Computed values

Task: estimate the SevenNet-l3i5 (machine-learned potential) result for BaLaTi2C5 (P4/mmm).
Answer: elastic tensor component C44 39.48 GPa, Poisson's ratio (Voigt–Reuss–Hill average) 0.369, longitudinal sound velocity vl (polycrystalline) 6.417 km/s, shear sound speed (polycrystalline) 2.928 km/s and elastic-constant Debye temperature TD 389.9 K

Task: estimate the DFT-PBEsol result for In2Al3N3P2 (R3m).
Answer: average volume per atom 15.8 Å3/atom

Task: estimate the SevenNet-l3i5 (machine-learned potential) result for MnNi2Al3 (P4/mmm) (remark: not the ground state).
Answer: average volume per atom 12.4 Å3/atom

Q: What does PBEsol+DMFT give for Zn4MnSe4Te (I-4)?
A: The computed band gap is 1.93 eV.

Task: estimate the HSE06+D3(BJ) result for C14H8Te2 (P21/c).
Answer: formation energy 0.14 eV per atom

Task: estimate the SevenNet-0 (machine-learned potential) result for Ba2AuO2F (R-3m).
Answer: bulk modulus B0 47 GPa

Task: estimate the DFT-HSE06 result for ordered PbS0.5Te0.5 (R-3m).
Answer: computed minimum direct energy gap 1.060 eV

Task: estimate the DFT-PBEsol result for Cd2SbPO6 (Cmcm) (on the lattice of Mg2SbPO6).
Answer: electron band mass 0.68 m_0

Q: What does DFT-HSE06 give for KRb3Li4Te4 (I4mm) (-0.5% biaxial strain in the (001) plane)?
A: The average volume per atom is 31.7 Å3/atom.

Task: estimate the DFT-PBEsol result for Fe6PtNi (I4/mmm).
Answer: average volume per atom 11.8 Å3/atom

Q: What does HSE06+D3 give for Sb2STe2 (P2/m)?
A: The lattice parameter a is 7.108 Å, the lattice constant b is 4.126 Å, the c-axis length is 10.38 Å, the ρ is 5.900 g/cc, the nearest-neighbor distance averaged over all atoms is 2.795 Å and the conventional unit cell angle β is 101.0 deg.

Q: What does DFT-r2SCAN give for CuZrP2 (P4/nmm) (at 1.5 GPa)?
A: The ΔV/V is -1.035 %.

Q: What does PET-MAD-S 1.6 (machine-learned potential) give for V2Ga (Cmcm) (remark: doubtful: the cells may differ in a second way, such as a distortion that only some of them made, so their differences needn't come from the stated change)?
A: The formation energy is -0.25 eV per atom.

Task: estimate the N12 result for CrAs2 (Pnn2) (at 2.5 GPa).
Answer: magnetization M 0.00 μB per atom

Task: estimate the r2SCAN-L result for NbAu6Ag (C2/m) (-2.4% uniaxial strain along [001]).
Answer: DOS within ~0.2 eV of EF 0.469 states/eV per atom

Task: estimate the DFT-r2SCAN result for Ag4Ni4Bi (I4/mmm) (on the lattice of Ag4Cd4Bi).
Answer: magnetization M 0.33 μB per atom

Q: What does SevenNet-l3i5 (machine-learned potential) give for HfTa2NbC3 (R3m)?
A: The average volume per atom is 12.8 Å3/atom.

Q: What does DFT-PBEsol give for Li2CN2 (I4/mmm) (+0.5% biaxial strain in the (001) plane)?
A: The softest optical mode frequency at q = 0 (negative if unstable) is 287.6 cm-1, the average high-frequency dielectric constant is 2.751, the static refractive index n(0) averaged over directions is 1.659 and the refractive index difference ne − no is 0.452.

Q: What does DFT (LDA) give for ordered In0.5Al0.5Cl3 (C2)?
A: The average volume per atom is 22.7 Å3/atom.

Task: estimate the DFT-r2SCAN result for Cs2TaOI5 (I4mm).
Answer: hole effective mass mh* harmonically averaged over directions 0.884 m_0

Q: What does vdW-DF3-opt2 give for Sc4Ag2AuAl (R-3m)?
A: The DOS within ~0.2 eV of EF is 0.856 states/eV per atom.

Q: What does DFT-HSE06 give for Rb4KH5 (R-3m)?
A: The formation energy is -0.19 eV per atom.

Q: What does RPA@r2SCAN give for NbNiSi (P4/nmm)?
A: The energy relative to the Pnma phase is 50.41 meV/atom.

Q: What does DFT-HSE06 give for GaAl4PAs4 (Imm2)?
A: The computed band gap is 2.06 eV.

Task: estimate the DFT-PBEsol result for Ag2CdSiSe3Te (Cm) (at 1 GPa) (remark: doubtful: the gap is so narrow that the bands may be inverted).
Answer: hole effective mass mh* harmonically averaged over directions 0.754 m_0

Task: estimate the revTPSS result for Ti7AlN2 (Fm-3m) (remark: doubtful: it includes the strain energy of another functional's geometry).
Answer: formation energy -0.89 eV per atom

Q: What does WC give for ZrTaMo4 (Cmmm)?
A: The computed band gap is 0.00 eV.

Q: What does r2SCAN+rVV10 give for Ni2Pd2Au3In2 (P1) (P1 order) (remark: doubtful: it includes the strain energy of another functional's geometry)?
A: The energy difference ΔE with respect to the Cm ordered configuration is -11.35 meV/atom.

Task: estimate the DFT-r2SCAN result for TiNbGa2As2 (P4mm).
Answer: average volume per atom 16.9 Å3/atom

Task: estimate the DFT-r2SCAN result for Li3TaS3Te (R3m).
Answer: average volume per atom 29.4 Å3/atom

Task: estimate the r2SCAN+rVV10 result for 4H-SnS2 (at 2 GPa).
Answer: 50th-percentile optical transition energy 5.741 eV

Task: estimate the DFT-r2SCAN result for MoFeGa (Imm2) (spins up-up-down) (remark: doubtful: it relaxed to a cell whose proportions differ from the given one's by over 8%).
Answer: DOS within ~0.4 eV of EF 0.580 states/eV per atom, electron spin polarization in an energy window around EF -3.50 %, max. atomic spin moment ms 2.235 μB and energy referenced to the calculation started from parallel spins -75.19 meV per Fe atom